{"compound": "In2Si2O7", "space_group": "C2/m", "method": "WC", "calculated largest gap near E_F [eV]": 2.759, "calculated energy gap between occupied and unoccupied states [eV]": 2.759}
{"compound": "Cs2TeCl4Br2", "space_group": "I4/mmm", "method": "HSEsol", "calculated band gap E_g [eV]": 3.1}
{"compound": "ordered In0.5Ga0.5S0.5Se0.5", "space_group": "Pmn21", "method": "DFT-LDA", "electron effective mass [m_0]": 0.20}
{"compound": "Sn2Pb3SeTe4", "space_group": "Imm2", "system": "(100) slab, 8.9 Å film", "method": "MACE-MPA-0 (machine-learned potential)", "surface energy γ [J/m2]": 0.2}
{"compound": "Ge3Si", "space_group": "P3m1", "system": "Bi substituting for Si (site 1 of 4), 1 in 12", "method": "HSE", "remark": "doubtful", "total spin magnetic moment of the cell [Bohr magnetons]": 1}
{"compound": "Pt4Rh3Cr2", "space_group": "C2/m", "method": "MGGAC", "remark": "not the ground state; doubtful", "magnetization M [μB/atom]": 0.4}
{"compound": "HgZn2S3", "space_group": "P1", "method": "rVV10", "volumetric mass density [g/cc]": 5.759, "average nearest-neighbor distance ⟨d_NN⟩ [angstrom]": 2.369, "a-axis length [angstrom]": 3.904, "b-axis lattice constant [angstrom]": 6.987, "c lattice constant [angstrom]": 9.781, "average distance from Hg to its 2 nearest neighbors [angstrom]": 2.476}
{"compound": "hexagonal gadolinium oxide", "system": "(0001) slab, 11.7 Å film", "method": "rigid-ion Morse (force field)", "surface energy γ [J/m2]": 0.6}
{"compound": "AgLaSrS2Te", "space_group": "Cmcm", "system": "neutral Te(i), 36-atom cell", "method": "r2SCAN0", "calculated largest gap near E_F [eV]": 2.816, "calculated energy gap between occupied and unoccupied states [eV]": 2.816}
{"compound": "InSbTe3", "space_group": "Pnma", "system": "free-standing 2D crystal, 2 layers", "method": "r2SCAN+rVV10+SOC", "valence band maximum below the vacuum level [eV]": 5.0}
{"compound": "HfAg2Cl6", "space_group": "P-31m", "system": "free-standing 2D crystal, 1 layer", "method": "rVV10", "heat of formation [eV/atom]": -1.3}
{"compound": "SnPd2Se3", "space_group": "P-3m1", "system": "(0001) slab, 10.0 Å film", "method": "HISS", "calculated band gap E_g [eV]": 0.0}
{"compound": "Mg3YSc3", "system": "(0001) film, about 13 Å thick (on the ordered crystal's own axes)", "method": "GGA-PBEsol", "work function φ [eV]": 3.7}
{"compound": "thortveitite-type yttrium disilicate", "system": "Rh(Si), 1 in 6", "method": "r²SCAN", "total spin magnetic moment of the cell [Bohr magnetons]": 1, "maximum site-projected spin moment [Bohr magnetons]": 0.498}
{"compound": "Al4CuMo", "space_group": "P4/mmm", "system": "Mn(Cu), 1 in 4", "method": "r2SCAN+rVV10", "ΔE_sub [eV]": 1.2}
{"compound": "Al2AgSc2", "space_group": "P4/mbm", "system": "neutral Ag(Sc), 30-atom cell", "method": "HSE03", "average DOS within approximately ±0.4 eV of the Fermi level [states/eV per atom]": 0.553}
{"compound": "Sr4Sb2O", "space_group": "I4mm", "system": "(100) slab, 7.4 Å film", "method": "r²SCAN", "surface energy γ [J/m2]": 0.9}
{"compound": "SnCdCu2Te4", "space_group": "I-42m", "system": "Mg(Cu), 1 in 8", "method": "GGA-PBEsol", "calculated largest gap near E_F [eV]": 0.386, "calculated energy gap between occupied and unoccupied states [eV]": 0.000}
{"compound": "Ba6Pt2Au", "space_group": "P-31m", "system": "(10-10) surface, 20.5 Å film", "method": "r²SCAN", "surface energy γ [J/m2]": 0.5}
{"compound": "Ti2ZrHf3Ge3", "space_group": "Amm2", "method": "r²SCAN", "average distance from Zr to its 4 nearest neighbors [angstrom]": 2.720}
{"compound": "TaLi7O6", "space_group": "R3", "system": "Re(Ta), 1 in 4", "method": "HSE", "calculated largest gap near E_F [eV]": 2.048, "calculated energy gap between occupied and unoccupied states [eV]": 1.703, "total spin magnetic moment of the cell [Bohr magnetons]": 2, "maximum site-projected spin moment [Bohr magnetons]": 1.622}
{"compound": "ZnCd2SeTe2", "space_group": "I-4m2", "system": "(100) slab, 11.0 Å film", "method": "GGA-PBEsol", "electron affinity χ [eV]": 4.0}
{"compound": "Pt6Y2Si", "space_group": "C2/m", "system": "(100) slab, 9.3 Å film", "method": "r²SCAN", "surface energy γ [J/m2]": 1.7}
{"compound": "La2RuFeSi4", "space_group": "Amm2", "system": "neutral Fe-on-Si antisite (site 2 of 4), 32-atom cell", "method": "GGA-PBEsol", "mean radial shift ⟨Δr⟩ of the defect's first neighbours (negative if inward) [angstrom]": -0.042, "largest atomic shift in the host crystal [angstrom]": 0.056}